First-principles data

Crystal & Symmetry & Functional & Result \\
\hline
Sr3Mn2NiO9 & P-3m1 & PET-OMat-S (machine-learned potential) & volume 11.9 Å³/atom \\
Cd₅SSe₂Te₂ & Cm & PBEsol+D3 & mean electron effective mass 0.06 m_e \\